Q: What does DFT-r2SCAN give for monoclinic Ca₂HfZrO₆ (space group P2₁/c)?
A: The electron effective mass m_e* at 3° from the (001) normal is 0.78 m0, the electron effective mass along [010] is 1.0 m0 and the effective mass of electrons at an angle of 3° to the crystallographic a axis is 1.3 m0.

Q: What does r2SCAN+U+rVV10 give for triclinic LiMnCl₄ (space group P1̄)?
A: The m_e* at 3° from [110] is 1.4 m0, the electron m* at 23° relative to the c axis is 8.2 m0 and the effective electron mass at 34° to the a* axis is 19 m0.

Q: What does r2SCAN+rVV10 give for monoclinic C₅H₅BrN₂ (space group P2₁/c)?
A: The electron effective mass along [010] is 3.5 m0 and the effective mass of electrons at an angle of 8° to the crystallographic a axis is 23 m0.

Q: What does DFT-r2SCAN give for orthorhombic Cs₃KAu₂O (space group Immm)?
A: The electron effective mass along [010] is 0.33 m0, the m_e* along a is 0.52 m0 and the c-axis electron effective mass is 1.8 m0.